Q: What does HISS give for calcium zinc oxide (CaZnO2) [No. 152]?
A: The B_0 is 118 GPa.

Q: What does r²SCAN give for Ga2B2As3Sb [No. 160]?
A: The B_0 is 89 GPa.

Task: estimate the PBEsol result for barium silver antimonide (Ba2AgSb) [No. 160].
Answer: B_0 19 GPa

Task: estimate the PBEsol result for K2PdF3Cl [No. 38].
Answer: B_0 21 GPa

Q: What does r²SCAN give for CoPt2Cu [Pmmm]?
A: The B_0 is 217 GPa.

Task: estimate the PET-OMat-S (machine-learned potential) result for intermetallic WFe2Ni [No. 139].
Answer: B_0 180 GPa

Q: What does PET-OMat-S (machine-learned potential) give for cesium potassium gold phosphide (CsKAuP) [No. 11]?
A: The B_0 is 15 GPa.

Task: estimate the PBEsol result for intermetallic Ba2Zn3 [No. 164].
Answer: B_0 23 GPa

Task: estimate the Stillinger-Weber (force field) result for Hg4SSeTe2 [No. 156].
Answer: B_0 49 GPa

Task: estimate the LDA result for La6Sc2SO [No. 225].
Answer: B_0 60 GPa

Task: estimate the HSE06 result for intermetallic MoAu5 [No. 65] (remark: not the ground state).
Answer: B_0 135 GPa

Q: What does PET-OMAD-S (machine-learned potential) give for potassium palladium sulfide (K2PdS2) [No. 36]?
A: The B_0 is 34 GPa.

Task: estimate the HSE06 result for Ta2WCu [Fm-3m].
Answer: B_0 220 GPa

Q: What does PET-MAD-S 1.6 (machine-learned potential) give for Sr2CdSe2F2 [No. 115]?
A: The B_0 is 54 GPa.

Task: estimate the PBEsol result for Ni5Au [P4/mmm].
Answer: B_0 213 GPa

Task: estimate the PET-OMAD-S (machine-learned potential) result for silver oxide (Ag2O3) [No. 43].
Answer: B_0 88 GPa

Q: What does HSE06 give for intermetallic ZrTiZn10 [No. 12]?
A: The B_0 is 90 GPa.

Task: estimate the PBEsol result for CuBSSe [No. 24].
Answer: B_0 114 GPa

Task: estimate the PBEsol result for palladium silver gold oxide (Pd3AgAu2O6) [No. 10].
Answer: B_0 152 GPa

Task: estimate the SevenNet-0 (machine-learned potential) result for Nb3Ru4Ag [I4/mmm].
Answer: B_0 189 GPa

Task: estimate the PBEsol result for In3AlSbN3 [No. 25].
Answer: B_0 101 GPa

Task: estimate the PBEsol result for lanthanum copper silicide (La2CuSi) [No. 225].
Answer: B_0 64 GPa

Task: estimate the PBEsol result for Zn6S3Te2Se [No. 5].
Answer: B_0 64 GPa

Q: What does EAM (force field) give for Zr2PdAu3Al2 [P3m1]?
A: The B_0 is 99 GPa.